First-principles data

Crystal  Space group  Case  Method  Remark  ΔEf relative to the most stable Mo site (Cu-rich limit set by E_f = 0 for a native defect) [eV]  ΔEf relative to the most stable Mo site (Al-rich limit set by E_f = 0 for a native defect) [eV]  ΔEf relative to the most stable Mo site (midpoint chemical potentials) [eV]
copper dialuminide  #140  Mo_Al  RPBE  not checked against measurements  0.00  0.40  0.00